Computed values

| Compound | Symmetry | Case | Method | Remark | Result |
|---|---|---|---|---|---|
| Cs₂PtH₆ (cesium platinum hydride) | Fm3̄m, no. 225 | (111) face, Cs termination above 3 H, from the bulk band edges | r²SCAN | - | electron affinity χ 0.83 eV |
| ZrMoO₅ (zirconium molybdenum oxide) | C2/c, no. 15 | (001) face, half a layer of Zr termination above O | r²SCAN | - | surface energy σ 0.64 J/m² |
| Ba₇Bi₃O₂ (barium bismuth oxide) | I4/mmm, no. 139 | (101) face, half a layer of Ba termination above BaO | r²SCAN+rVV10 | - | outward shift δz of outer Ba atoms with respect to mid-slab -0.05 Å |
| Sr₃SbBO₃ | P6₃/mmc, no. 194 | N atom occupying an O lattice site (N_{O}) | r²SCAN with HSE06 band edges | further charges may be stable | acceptor ionization energy (1-/0) 0.93 eV; (1-/0) acceptor level below the conduction band 2.00 eV |